Calculated properties

We ran ωB97M-V/SMD//B3LYP-D4 on Ga–O bond cleavage in GaF$_2$(H$_2$O)-OGa(OH)$_2$(H$_2$O) (a cluster model of Ga$_2$O$_3$) by HF$_2$⁻ in aqueous solution (3 additional explicit water molecules, 1 M etchant, pathway in which the metal first binds the incoming group) (remark: this method missed its lab check; includes the metal's uptake of water; the metal may hold too few waters; forms with a further bridge, which can be much lower, were left out) and found that its Gibbs energy of the reactant complex relative to the separated reactants (25 °C) is -3.3 kJ/mol, its Gibbs energy of the first transition state relative to the separated reactants (Ga-F forms and H transfer, 25 °C) is -0.1 kJ/mol, its Gibbs energy of the first intermediate relative to the separated reactants (with the bond whole and a new group other than water on the metal, 25 °C) is -35.6 kJ/mol, its Gibbs energy of the second transition state relative to the separated reactants (Ga-F forms, 25 °C) is -16.6 kJ/mol, its Gibbs energy of the second intermediate relative to the separated reactants (with the bond whole and a new group other than water on the metal, 25 °C) is -59.2 kJ/mol and its Gibbs energy of the third transition state relative to the separated reactants (Ga-O breaks, 25 °C) is -25.1 kJ/mol.
We ran PBEsol + a wind-force scattering model on the migration of a substitutional Zr impurity atom into a neighboring V_Mo in Mo (#229) (jump vector (0.5, 0.5, 0.5) in fractional coordinates, jump length 2.73 Å) (remark: the same calculation in r2SCAN missed its lab check; its sign is often wrong in transition metals) and found that its electron-wind coefficient K, the wind's effective charge times the resistivity (negative if pushed along the electron flow) (current along the jump) is 75 μΩ cm.
We ran r2SCAN on the Σ3 (11-1)//(-1-15) asymmetric [1-10] tilt boundary of a rock-salt TiN bicrystal (remark: not checked against measurements; a lower structure may exist) and found that its work of separation is 2.69 J/m².
We ran r2SCAN on Lu-doped m-ZrO$_2$ (P21/c), 6.25 cat% Lu, with 1.56% compensating O vacancies (0% biaxial strain relative to the polar phase's (001) plane, lowest-energy orientation for this phase, one Zr$_{30}$Lu$_2$O$_{63}$ SQS cell) (remark: not checked against measurements) and found that its mean static permittivity (at fixed strain) is 19.8, its static permittivity normal to the film (at fixed strain, with its long axis along the film's normal and its twofold axis in the film's plane) is 16.7, its mean optical permittivity is 4.80, its lowest principal static permittivity (at fixed strain) is 16.4, its middle principal static permittivity (at fixed strain) is 21.3 and its highest principal static permittivity (at fixed strain) is 21.6.
When gaseous CHI2 (name: diiodomethyl radical) is calculated with r²SCAN-D4//ωB97X-D3(BJ), the adiabatic ionization energy is 7.80 eV.
We ran HSE06-D3(BJ)//r²SCAN+rVV10 on the reaction O-H* + Ru(PhEt)(Et-chd) → O-Ru(PhEt)(Et-chd·H)* (Ru(PhEt)(Et-chd) = (1-ethyl-1,4-cyclohexadiene)(ethylbenzene)ruthenium) at a full inhibitor layer of acetic acid (bound by AcOH + OH* → C2H3O2* + H2O; 0.7 per nm²) on methylated amorphous SiO$_2$ with 2.8 × 10¹⁴ Si-CH$_3$/cm² and 1.4 × 10¹⁴ OH/cm² (SiOCH model) (lateral cell area: 1.45 nm²) (remark: not checked against measurements; one patch of a glass that a learned potential made; the slab may have a lower form) and found that its transition-state energy (relative to the separated reactants) is 1.13 eV, its shift of the transition-state energy by the inhibitor (inhibited less uninhibited surface, each at its best site) is 0.63 eV and its reaction energy (from the separated reactants to the adsorbed products) is 0.24 eV.
We ran r²SCAN+rVV10 on the etch step *WCl + *Cl → WCl2(g) (the W is an adatom, and takes Cl from the terrace) on W(110) with 0.9 Cl/nm² on the terrace (lateral cell area of 1.13 nm²) and found that its W-Cl distance at the transition state (a bond that the reaction forms) is 2.85 Å, its W-Cl distance at the transition state (a bond that the reaction breaks, shorter of two) is 2.65 Å, its W-Cl distance at the transition state (a bond that the reaction breaks, longer of two) is 4.23 Å and its lower bound on the transition state's imaginary frequency is 65 cm-1.
We ran DD-PBE0 on HSE06 geometries on a nearest-neighbor Zn$_{Ga}$–Al$_{Ga}$ pair in InGaZnO$_4$ (#10) (Ga and Zn ordered in rows, charge 0, spin 1/2, about Cs symmetry, nucleus: O with 1 Al at 1.93 Å and 3 Zn at 1.99 to 2.00 Å, 2.51 Å from the atom with the most spin) and found that its isotropic ¹⁷O hyperfine coupling a is -17.1 MHz, its axial ¹⁷O hyperfine coupling b (A∥ = a + 2b) is -18.4 MHz, its quadrupole coupling eQVzz/h of ¹⁷O is -2.80 MHz and its net spin on the atom (in its Voronoi cell) is 0.106 electrons.
We ran LAK on r²SCAN geometries on an O atom (bonded to 1 In, 1 Ga and 2 Zn at 1.93 to 2.13 Å) in a-InGaZnO (In:Ga:Zn = 1:3:6) (pristine structure from quench run 3) (remark: such values missed their lab check; a learned potential made the glass) and found that its quadrupole coupling C_Q of ¹⁷O is 2.26 MHz.
We ran PBEsol on Mg$_2$Cu (#70) (a < b < c axis setting) and found that its lattice constant a is 5.2218 Å, its lattice constant b is 8.9194 Å and its lattice constant c is 18.1413 Å. As measured, Mg2Cu (Fddd) has a = 5.29, c = 18.33 Å (on the paper's own axes).
When gaseous TaBr5 (name: tantalum pentabromide) is calculated with ωB97M-V without VV10//ωB97X-D3(BJ) (remark: not checked against measurements), the mean static electronic polarizability is 23.2 Å³.
When YNiSi (#62) (relaxed using the r2SCAN functional, b the shortest axis and c the longest) is calculated with PBEsol + Boltzmann transport with a constant mean free path (remark: not checked against measurements), the transverse orbital magnetoresistance Δρ/ρ (averaged over three axes, with field times mean free path at 100 T nm) is 2.4 %, the transverse orbital magnetoresistance Δρ/ρ (averaged over three axes, with field times mean free path at 1000 T nm) is 51 %, the longitudinal orbital magnetoresistance Δρ/ρ (averaged over three axes, with field times mean free path at 100 T nm) is 1.3 % and the longitudinal orbital magnetoresistance Δρ/ρ (averaged over three axes, with field times mean free path at 1000 T nm) is 24 %.
We ran r²SCAN+rVV10 on CF4 adsorbed on amorphous Al2O3 with 7.2 OH per nm² (coverage 0.90 per nm², intact) (remark: not checked against measurements; one small patch, and a learned potential made the glass; the surface is metastable, as it has a lower form; a bond of the surface opens) and found that its adsorption energy (negative if bound) is -0.41 eV.
We ran PBEsol ΔSCF on r²SCAN+rVV10 geometries on a C atom (bonded to 2 C, and to 3 Ru of the surface; one of 2 alike) of intact adsorbed 3-hexyne on clean Ru(0001) (coverage 0.99 × 10¹⁴ cm⁻²) (remark: not checked against measurements) and found that its core-level C 1s binding-energy shift (relative to C bonded to 2 C in gaseous hexyne, after adding the adsorbate-free surface's work function) is -0.50 eV.
When a nearest-neighbor V$_{Si}$–Al$_{Si}$ pair in c-Si (charge 0, spin 1/2, about C2h symmetry, nucleus: Si with 3 Si at 2.36 to 2.40 Å and 1 Al at 2.77 Å, with the most spin, mean of 2 alike) is calculated with r²SCAN on HSE06 geometries (remark: sensitive to the k-mesh; the isotropic part lacks core polarization), the isotropic ²⁹Si hyperfine coupling a is -166 MHz and the axial ²⁹Si hyperfine coupling b (A∥ = a + 2b) is -19.0 MHz.
When H$_{i}$ in argutite (GeO$_2$) (charge +1, Cs symmetry, local vibrational mode: the highest of 4, mainly a stretch of O-H) is calculated with r2SCAN (remark: rough, as the stretch pulls hard on its neighbours), the harmonic wavenumber is 3291 cm-1, the harmonic wavenumber (D in place of the defect's H) is 2397 cm-1 and the harmonic wavenumber (¹⁸O in place of ¹⁶O at an O 0.99 Å from the defect's H) is 3281 cm-1.
We ran LAK on r²SCAN geometries on SnO$_2$:Sb (P42/mnm, 2.08% of Sn sites, [Sb] = 5.7×10²⁰ cm⁻³) (without spin-orbit coupling, periodic arrangement of neutral dopant atoms, undoped bulk r2SCAN cell dimensions) (remark: the same calculation in HSE06 missed its lab check) and found that its theoretical change in the band gap on doping (between the host-like band edges) is -0.080 eV.
We ran harmonic transition-state theory on optB88-vdW//rev-vdW-DF2 on the loss of one F atom from adsorbed AlH(CH$_3$)$_2$F to the Al/Ir-terminated IrAl(110) surface, leaving AlH(CH$_3$)$_2$* and F* (remark: the same calculation in rev-vdW-DF2 missed its lab check on barriers; a bond is so stretched that an adsorbate may be little more than its pieces) and found that its log10 of the forward rate constant in s⁻¹ (200 °C) is 3.5, its log10 of the forward rate constant in s⁻¹ (300 °C) is 5.3, its log10 of the forward rate constant in s⁻¹ (400 °C) is 6.6 and its log10 of the backward rate constant in s⁻¹ (300 °C, per site at unit coverages) is 10.2.
We ran LAK on r²SCAN geometries on a Ga atom (bonded to 6 O; 3.90 Å from the defect) at an O vacancy holding two H (charge 0; as two H on metals; the missing O was bonded to 3 In and 1 Zn; nearest metals In at 2.1 Å, In at 2.1 Å, In at 2.1 Å, In at 3.3 Å and In at 3.8 Å) in a-InGaZnO (In:Ga:Zn = 4:1:1) (remark: such values missed their lab check; a learned potential made the glass; includes a lasting rearrangement of the glass) and found that its quadrupole coupling C_Q of ⁷¹Ga is -22.7 MHz.
We ran HSE06 (partly with r²SCAN force constants) + T-matrix and Boltzmann transport on Ti$_{C}$ in 4H-SiC (4H polytype, hexagonal C site, charge state +2, Ti relaxed off-center, resembling a vacancy-interstitial pair, free-carrier scattering neglected, defect concentration 1×10²⁰ cm⁻³, directionally averaged) (remark: the same calculation in r2SCAN missed its lab check on dopants that give free carriers; the defect's scattering is probably a little low; from a small supercell, whose images affect the defect strongly) and found that its lattice thermal conductivity at 200 K is 279 W/(m K), its lattice thermal conductivity at 400 K is 121 W/(m K) and its lattice thermal conductivity at 600 K is 84.3 W/(m K).
When the ledge along [001] on the (110)-oriented surface of MoSi$_2$ (C11b structure, unreconstructed, one layer high, from the vicinal (530) surface with terraces 9.0 Å wide) is calculated with LDA on rescaled PBEsol geometries (remark: such dipoles came out smaller than the few measured ones), the step dipole moment per period (positive if it lowers the work function) is -0.542 D.
We ran RPBE on rescaled rev-vdW-DF2 geometries on outward diffusion of O at the Ta(110) surface (1.6 O atoms/nm², from its most stable site 2.15 to 4.3 Å deep to that up to 2.15 Å deep) and found that its overall barrier (without zero-point energy) is 1.33 eV.
We ran DD-RSH-CAM on interstitial N in Dy2O3 (Ia-3) and found that its distance from the N atom to its nearest neighbour, O (charge +3) is 1.24 Å, its distance from the N atom to its nearest neighbour, O (charge +2) is 1.32 Å, its distance from the N atom to its nearest neighbour, O (charge 0) is 1.32 Å and its distance from the N atom to its nearest neighbour, O (charge -1) is 1.46 Å.
When SiCl$_3$ adsorbed on the (010) surface of ScSi with mixed Sc/Si termination (lattice parameters c < a < b) is calculated with optB88-vdW//rev-vdW-DF2 (remark: the same calculation in rev-vdW-DF2 missed its lab check; the program warned about an electronic state; some starts fell apart, so it may be short-lived), the formation energy (against HCl(g), SiH4(g) and H2(g)) is -4.90 eV.